Computed values

compound	space group	case	functional	remark	result
HfMoAl	Amm2	(100)-oriented surface	DFT (r2SCAN)	on the MoAl2 side of (100), C next to Al and Mo, H to Hf and Mo	r2SCAN energy of CH₄ fragments coadsorbed on neighboring sites -0.11 eV
Mn2Fe3Ge	I41/amd	-	DFT (r2SCAN)	-	maximum local magnetic moment 3.33 Bohr magnetons; μ_0M_s 2.21 T; magnitude of the spin polarisation P at the Fermi energy 12 %; min(E_non-FM) − E_FM 58 meV per magnetic atom
CsCd(NO2)3	R3	start: r²SCAN	G0W0 from r2SCAN	-	smallest direct energy gap from single-shot GW with r²SCAN orbitals and eigenvalues 5.68 eV; difference between the direct and fundamental band gaps (G0W0 from r2SCAN) 0.02 eV
Ca₂Cu₂HfS₅	C2/m	-	r2SCAN+rVV10	-	ΔE_f -1.61 eV atom⁻¹